- HfTi$_2$Rh$_4$In (No. 12): HISS (remark: doubtful: it includes the strain energy of another functional's geometry) excess enthalpy over a mechanical mixture of R$\bar{3}$m Hf$_3$Rh$_4$In and R$\bar{3}$m Ti$_3$Rh$_4$In 25.3 meV/atom